Computed values

## CdPb2S3 (Immm), +0.8% biaxial strain in the (001) plane
r²SCAN results
E_strain: 1.091 meV per atom
average of the two in-plane principal stresses (tension taken as positive): 0.876 GPa

## Ti3Cu2 (No. 139)
LDA results
heat of formation: -0.09 eV/atom

## α-strontium metasilicate (No. 15), -1.6% (100) biaxial strain
PET-OMAD-S (machine-learned potential) results
lowest ω_opt(Γ) (< 0 if imaginary): 84.89 cm⁻¹

## Mg2CdSe2Te (No. 36)
r²SCAN results
maximum first-shell Mg–neighbour separation r_max: 2.791 angstrom

## PtTeS (P3m1)
LDA results
electronic density of states near the Fermi level (within about 0.4 eV): 0.306 states/eV per atom

## KLuO2 (No. 194), applied [1-100]–[11-20] shear of +2.25%
GGA-PBEsol results
calculated band-gap energy: 3.62 eV

## RuPt2Zn (P4/mmm)
LDA results
V/N: 13.8 Å3/atom

## AgCu2InS4 (No. 121)
GGA-PBEsol results
remark: without LO-TO splitting
maximum zone-center phonon frequency (no LO-TO splitting): 325 cm⁻¹